Computed values

Formula  Space group  Case  observed  Theory  Result
CrB4 (chromium boride)  Pnnm  -  density = 4.25 g/cm³ (orthorhombic)  r2SCAN  ρ 4.34 g/cm³; energy relative to competing phases -61 meV per atom; cohesive energy 5.92 eV per atom; total density of states (TDOS) at EF 0.07 per eV per atom
MnNi3Ge2 (manganese nickel germanide)  P21/m  (0 1 0)-oriented surface, slab: large  -  RPBE  RPBE ΔE_ads(*H) -0.40 eV; RPBE ΔE_ads(*Cl) -1.31 eV; ΔE_H* − ΔE_Cl* (RPBE) 0.91 eV
TiSn7O16 (titanium tin oxide)  Immm  no spin  -  r2SCANh  ρ 6.68 g/cm³
La2FeGaO6  P21/c  (21-1) surface  -  r2SCAN+U  ionisation energy 5.75 eV
MgCd2Te3 (magnesium cadmium telluride)  Cc  -  -  r2SCAN  ρ 5.03 g/cm³; energy relative to competing phases 2 meV per atom; cohesive energy 2.51 eV per atom
LaCu4Ag  Cmmm  (110) surface  -  r2SCAN  surface energy γ 1.22 J/m²
Zr3RhS (zirconium rhodium sulfide)  Cmcm  (1 3 0)-oriented surface  -  r2SCAN  WF 3.90 eV
Ta3Al  Cmcm  (110) surface  -  LDA  surface energy γ 2.45 J/m²